DFT results

At the DFT-HSE06 level, m-HfO2 (space group P21/c) with substitutional Y at 6.25% and Ce at 3.12% of cation sites plus charge-compensating vacancies at 1.56% of O sites (stress-free, one quasi-random Hf29Y2CeO63 cell) shows a mean static dielectric constant at fixed strain of 17.6, a smallest principal static relative permittivity, strain-clamped of 15.2, an intermediate principal static dielectric constant at constant strain of 18.1 and a maximum principal static dielectric constant, strain-clamped of 19.4.
At the r2SCAN on r2SCAN+rVV10 geometries level, a Cl atom (bonded to 2 La of the surface) of reacted Si2Cl6 (split into Cl4Si2 (on La and O) and 2 × Cl (on La)) on bare h-La2O3(0001) (coverage 0.83 per nm²) (remark: other products may be lower) shows a ground-state partial charge on Cl from Bader analysis of -0.78 e.
According to rev-vdW-DF2, the dissociation of adsorbed SiBrCl3 into adsorbed SiCl3 and adsorbed Br on the Si-terminated (021) surface of ZrSi2 (c < a < b setting) (remark: not checked against measurements) has a ΔE_rxn (species adsorbed separately) of -1.82 eV.
According to r2SCAN-D4/SMD//B3LYP-D4, acid hydrolysis of the Si-O bond of Si(C6H5)(OH)2-OSiH3 by H3O⁺ in water (cluster model of a low-k film or silane monolayer) (3 further explicit waters, etchant at 1 mol/L, an alternative to the lowest path found, direct path with no adduct) (remark: this method missed its lab check; probably too high, as the hydronium must stay beside the bond) has a Gibbs energy of activation at 25 °C taken as the largest increase from the reactants or any preceding minimum of 86.6 kJ mol⁻¹.
At the DFT-PBEsol level, La,H-codoped polar orthorhombic HfO2 (Pca2₁) with La on 6.25% of cation sites and H on 3.12% of anion sites (stress-free, one quasi-random Hf30La2O62H2 cell, uniform polarization reversal with oxygen crossing the cation planes, through Pbcm) (remark: the same calculation in r2SCAN+rVV10 missed its lab check; real films switch at far lower fields) shows an intrinsic Ec from the steepest slope of the path (forward) of 17.9 MV/cm and a backward intrinsic coercive field (maximum-slope estimate from the switching path) of 17.9 MV/cm.
At the RPBE//rev-vdW-DF2 level, the conversion of adsorbed CH2CH2I and adsorbed oxygen into adsorbed CH2ICH and adsorbed OH on W(110) (remark: not checked against measurements) shows a ΔE_rxn (species adsorbed separately) of 1.03 eV.
According to one-shot HSE06 on r2SCAN+rVV10 orbitals and geometries, an unsupported 4-cation-layer (110) slab cleaved from ferroelectric o-ZrO2 (Pca21) (polar axis c, bare) (remark: not checked against measurements; it may have no barrier to the lower form; only metastable) has an E_surf (mean of both faces) of 1.46 J m-2 and an energy difference E − Em (m: bulk monoclinic P21/c phase) of 906.3 meV per cation.
According to RPBE on r2SCAN geometries, Pt in solid solution in WC (space group P-6m2, hexagonal) (rich limits set by the pure elements or spontaneous vacancies, ignoring other compounds) (remark: the same calculation in r2SCAN missed its lab check) has an equilibrium Ea for W-vacancy-assisted diffusion from the ground-state site, W-rich of 9.12 eV and an equilibrium Ea for W-vacancy-assisted diffusion from the ground-state site, C-rich of 8.72 eV.
According to TASK, an O vacancy near the interface of amorphous SiO2 on β-Ga2O3(-201) (1.7 Å into the β-Ga2O3 from interface 2, at a site bonded to 3 Ga) (remark: one site in one model; a nearby site is lower; a lower state of another sort isn't counted; includes a wider rearrangement of the stack; not converged with the cell's size; the same calculation in HSE06 missed its lab check) has an effective U for charge state +1 of 0.50 eV.
At the HSE06-D3(BJ)//r2SCAN+rVV10 with a ωB97M-V cluster correction level, the etch step (*NH)SiF2(CH3) + HF(g) + H2O(g) → *NH2 + H2O(g) + SiF3(CH3)(g) (HF breaking the last Si-N back bond, with H2O as the proton's relay) on low-cristobalite SiO2(101) carrying 4.9 single silanol (≡Si–OH) sites per nm² (1.63 nm² cell) (remark: r2SCAN+rVV10 missed its lab check on barriers) shows an Ea (from the adsorbed state) of 0.68 eV, a saddle-point energy relative to the separated-reactant asymptote of -0.58 eV, an energy barrier for the back reaction from the adsorbed product complex of 0.72 eV and an overall Ea (max. rise from any state to a later one, incl. desorption) of 0.84 eV.
According to HSE06 on r2SCAN geometries, an O atom (bonded to 3 In and 1 Zn; 3.95 Å from the defect) at interstitial H (charge -1; as a hydroxyl; nearest metals Ga at 2.3 Å, In at 2.6 Å, In at 2.8 Å, In at 2.8 Å and Ga at 3.0 Å) in amorphous In-Ga-Zn-O (In:Ga:Zn = 3:1:2) (remark: such values missed their lab check; a learned potential made the glass; it may ionize in a larger cell; metals trap two of the electrons, and in HSE06 such forms are almost never as stable as charge +1) has a nuclear quadrupole coupling constant C_Q of ¹⁷O of -3.53 MHz.
According to LAK on r2SCAN geometries, an O atom (bonded to 2 Ga and 1 Zn; 3.98 Å from the defect) at interstitial H (charge +1; as a hydroxyl; nearest metals Ga at 2.3 Å, Zn at 2.3 Å, Ga at 2.7 Å, Ga at 3.0 Å and Ga at 3.6 Å) in amorphous GaZnO_x (Ga/Zn = 5/1) (remark: such values missed their lab check; a learned potential made the glass) has a nuclear quadrupole coupling constant C_Q of ¹⁷O of 5.25 MHz.
According to B3LYP-D4/C-PCM, the first transition state in the aqueous acid hydrolysis of the Si-O bond of Si(OH)F2-OSiH3 (a cluster model of SiO2) with H3O⁺ (no further explicit waters, etchant at 1 mol/L, associative path; at this point: Si-O forms and H transfer) has a Si–O(leaving group) distance of 1.718 Å, a magnitude of the imaginary frequency ν‡ of 94 cm-1, a forming Si–O bond distance of 2.403 Å and an angle of the bond being formed to the leaving-group bond of 71 deg.
At the LC-ωPBE-D3(BJ)/SMD//B3LYP-D4 level, the aqueous cleavage of the Ge-O bond of GeH(GeH3)2-OH (a cluster model of germanium) by acid hydrolysis with H3O⁺ (3 further explicit waters, etchant at 1 mol/L, associative path) (remark: this method missed its lab check; rough, as its top isn't a saddle) shows a Gibbs energy of activation at 25 °C taken as the largest increase from the reactants or any preceding minimum of 27.1 kJ mol⁻¹ and a log10 of the per-bond transition state theory rate in s⁻¹ at 25 °C in 1 M etchant of 8.0.
According to r2SCAN + one-dimensional multiphonon theory with HSE06 coupling, a vacancy on the hafnium sublattice paired with the hydrogen interstitial (V(Hf)–H(i)) in m-HfO2 (net spin 0 μB at charge +1 and 1 μB at charge 0, in a metastable form at charge 0) (remark: the carrier changes its orbital on the way; one vibration describes it poorly; the host also self-traps holes; such values missed their lab check badly, and real capture can be far faster) has a direct multiphonon hole capture cross-section at 300 K, charge state 0 of 2.3e-16 cm².
At the PBEsol on r2SCAN geometries level, vacancy-mediated chromium diffusion in Os (space group P63/mmc, hexagonal) (on Os's site, paired with a vacancy of Os) shows a magnetic moment of the chromium atom in the minimum-energy configuration of 0 μB.
At the DFT-r2SCAN level, an In atom (bonded to 6 O at 2.10 to 2.31 Å) in amorphous In-Ga-Zn-O (In:Ga:Zn = 5:1:3) (defect-free, quenched sample 5) (remark: such values missed their lab check, which had only other elements; a learned potential made the glass) shows a ¹¹⁵In quadrupolar coupling constant C_Q of -135 MHz and a quadrupolar asymmetry parameter ηQ of 0.69.
According to DFT-HSE06, P on Si's site next to Ti on Hf's site in HfSiO4 (space group I41/amd) (charge -2, spin 1/2, about C1 symmetry, nucleus: Ti with 7 O at 2.05 to 2.55 Å, part of the defect and with the most spin) has a spin density integrated over the atom's Voronoi cell of 0.923 electrons, a Ns↑ − Ns↓ in the atom's PAW sphere of 0.005 electrons, an atomic p spin population ρp (PAW sphere) of 0.006 electrons and a Nd↑ − Nd↓ in the atom's PAW sphere of 0.896 electrons.
At the ωB97X-D3(BJ) level, the product complex of the gas-phase ligand exchange Mo((CH3)3CN)2Cl2 + Al(CH3)3 → Mo((CH3)3CN)2(CH3)Cl + Al(CH3)2Cl (singlet) shows a relative entropy at 298 K and 1 bar (vs. separated reactants) of -214.6 J/(mol K), a length of the additional N-Al bond between the two reactants of 1.97 Å, a Mayer bond order of the extra nitrogen–aluminum bond connecting the two reactant fragments of 0.57 and a total Hirshfeld charge of the reactant 1 fragment of 0.15 e.
According to DFT-r2SCAN, aluminum interstitial migration in TaN (space group P-62m, hexagonal) (remark: not checked against measurements; a lower path may be missing) has a migration energy along [001] of 2.00 eV and a 3D migration barrier of 2.36 eV.
At the DFT-PBEsol level, the band of the bend of OH bonded to Hf and In (the higher in wavenumber of 2 such; one mode per cell) at the reacting site before the step O-HfCl3* + H2O → O-HfCl2(OH)* + HCl (earlier: HfCl4 binds at O-H and loses Cl as HCl) on a-InGaZnO4 with 6.9 surface OH sites per nm² (1.2 nm² cell) (remark: not checked against measurements; one small patch, and a learned potential made the glass; other bonds also changed, which the equation doesn't show) shows an out-of-plane IR intensity per cell of 14 km/mol.
According to DFT-r2SCAN, Nb at an Ru site in a-Ru80P20 (mean over sites) (remark: a learned potential made the glass) has a q_Bader(Nb) of 1.36 e, a Bader volume of Nb of 12.3 Å³, an atomic magnetic moment of Nb of 0 μB and a distance between Nb and the closest atom of 2.56 Å.
At the DD-r2SCAN level, the nitrogen interstitial (N(i)) in HfZrO4 (space group Pc, monoclinic) (net spin 1 μB at charge 0 and 0 μB at charge -1) (remark: one vibration describes it poorly; the host also self-traps holes; such values missed their lab check) shows a PL band width W(0 K) for hole capture by the -1 state of 0.54 eV.
According to PW6B95-D3(BJ)//ωB97X-D3(BJ), Sn(CH3)4 + Si2H6 → Sn(SiH3)(CH3)3 + SiH3CH3 (silylation, gas phase) (remark: not checked against measurements) has an enthalpy of the singlet transition state relative to the separated reactants at 298 K of 252.0 kJ mol⁻¹.